Calculated properties

In experiments on YAlO3 (perovskite, Pnma), the formation enthalpy is -1813.4 kJ/mol (298 K). At the PBE level, yttrium orthoaluminate (YAlO₃) in R32 shows an E_form of -3.11 eV per atom.